the reaction Rh(CH2CHCH2)(CO)2* + O* → Rh(CH2CHCH2)(CO)* + CO2* on Rh(111) precovered with 7.9 O per nm², 1.01 nm² cell | optB88-vdW//rev-vdW-DF2 (remark: the same calculation in rev-vdW-DF2 missed its lab check on clean surfaces' barriers; the layer rearranges into a higher form than its reference, and a lower one may exist; the search may have missed a lower arrangement of the layer) | activation energy Ea (reference: reactants adsorbed separately) 1.34 eV
conversion of adsorbed NH3 and adsorbed oxygen into adsorbed NH2 and adsorbed OH on Hf/N-terminated HfN(100) | r2SCAN+rVV10//rev-vdW-DF2 (remark: the same calculation in rev-vdW-DF2 missed its lab check; a lower minimum lies just before the saddle; the top lies below the separated reactants or products) | activation energy Ea (reference: reactants adsorbed separately) -0.50 eV
the reaction Al(N(CH3)2)2* + ZrF4* → Al(N(CH3)2)2F* + ZrF3* on Al-terminated D023-ZrAl3(110) | RPBE//rev-vdW-DF2 | activation energy Ea (reference: reactants adsorbed separately) 0.84 eV
the reaction MoH2* + H* → MoH* + H2* on Si-terminated Mo5Si3(110) | r2SCAN+rVV10//rev-vdW-DF2 (remark: the same calculation in rev-vdW-DF2 missed its lab check; a much lower path may exist) | activation energy Ea (reference: reactants adsorbed separately) 2.19 eV
reaction HfBr4* + Si* → HfBr3* + SiBr* on Si-terminated HfSi(210) (axes b < c < a) | RPBE//rev-vdW-DF2 | activation energy Ea (reference: reactants adsorbed separately) 1.34 eV
elementary step CH3NC(CH3)O* + O* → CH3C(O)NCH2* + OH* on Co(0001) | optB88-vdW//rev-vdW-DF2 (remark: the same calculation in rev-vdW-DF2 missed its lab check) | activation energy Ea (reference: reactants adsorbed separately) 1.36 eV
step Ti(CH3)Cl3* + H* → Ti(CH3)Cl2* + HCl* on Al-terminated Al3Ti(110) at a pre-existing H coverage of 17.1 per nm², 1.4 nm² of surface per periodic cell | RPBE//rev-vdW-DF2 (remark: the barrier may be too high, as the path starts above the reactants' lowest state; the surface itself rearranges; the layer rearranges into a higher form than its reference, and a lower one may exist; the search may have missed a lower arrangement of the layer; a lower path, on which other bonds change too, may exist) | activation energy Ea (reference: reactants adsorbed separately) 2.88 eV
reaction Ru(chd)(CO)3* + O* → Ru(CO)3* + cyclo[CH(O)CH2CH2CHCHCH]* on Ru(10-15), chd: 1,3-cyclohexadiene | rev-vdW-DF2 (remark: this method missed its lab check; the barrier may be far too high, as the path may not begin at the reactant's lowest pose; only an estimate, as no saddle converged) | activation energy Ea (reference: reactants adsorbed separately) 2.96 eV
elementary step CH2CHCH2* + O* → CH2CHCH* + OH* on Pt(111) | optB88-vdW//rev-vdW-DF2 (remark: the same calculation in rev-vdW-DF2 missed its lab check) | activation energy Ea (reference: reactants adsorbed separately) 1.51 eV
the reaction cyclo[CCCH2CH2CCCH2CH2]* + O* → cyclo[CCCH2CH2CCCH2CH]* + OH* on Ir(100) | optB88-vdW//rev-vdW-DF2 (remark: the same calculation in rev-vdW-DF2 missed its lab check) | activation energy Ea (reference: reactants adsorbed separately) 1.11 eV
the reaction H2* + I* → HI* + H* on Sc/Si-terminated ScSi(010) (axes c < a < b) | optB88-vdW//rev-vdW-DF2 (remark: the same calculation in rev-vdW-DF2 missed its lab check) | activation energy Ea (reference: reactants adsorbed separately) 1.95 eV
conversion of adsorbed NH3 and adsorbed iodine into adsorbed NH2 and adsorbed HI on Si/Ti-terminated Ti5Si3(0001) | rev-vdW-DF2 (remark: this method missed its lab check; the program warned about an electronic state; the saddle has no imaginary mode on a rigid slab; the barrier may be too low, as DFT didn't follow the whole path; a much lower path may exist) | activation energy Ea (reference: reactants adsorbed separately) 2.47 eV
Ni(tmeda)Cl2* + AlH3* → Ni(tmeda)Cl* + AlH3Cl* on Al-terminated Ni2Al3(10-11), tmeda: tetramethylethylenediamine | optB88-vdW//rev-vdW-DF2 (remark: the same calculation in rev-vdW-DF2 missed its lab check; an earlier saddle may be higher) | activation energy Ea (reference: reactants adsorbed separately) 0.60 eV
reaction Ni(iPr-amd)* + H* → Ni* + HiPr-amd* on Ni/Si-terminated NiSi(010) (axes b < a < c), HiPr-amd: N,N'-diisopropylacetamidine, iPr-amd: N,N'-diisopropylacetamidinate | RPBE//rev-vdW-DF2 (remark: may include a sideways shift of the top layer, which this method favours) | activation energy Ea (reference: reactants adsorbed separately) 1.29 eV
elementary step WO(C2H5)Cl3* + H* → WOCl3* + C2H6* on W(110) | optB88-vdW//rev-vdW-DF2 (remark: the same calculation in rev-vdW-DF2 missed its lab check; a lower path, on which other bonds change too, may exist; the barrier may be far too high, as the path may not begin at the reactant's lowest pose) | activation energy Ea (reference: reactants adsorbed separately) 1.33 eV
the reaction TiCl4* + SiI3* → TiCl3* + SiClI3* on Si/Ti-terminated C54-TiSi2(131) (axes a < b < c) | RPBE//rev-vdW-DF2 (remark: the saddle has no imaginary mode on a rigid slab; close to its periodic image, so may depend on the cell's size; a much lower path may exist; a reactant or product has no intact minimum; further bonds break past the saddle) | activation energy Ea (reference: reactants adsorbed separately) 1.93 eV